DFT results

At the r2SCAN+rVV10 level, F_1 on Al(111) shows a distance to the closest Al atom at the energetically most favorable site of 1.69 angstrom, an adsorption height at the most stable site, measured from the clean surface's topmost atom of 2.04 angstrom and a magnitude of the adatom's Hirshfeld magnetic moment (spin only) at the lowest-energy site of 0.00 μB.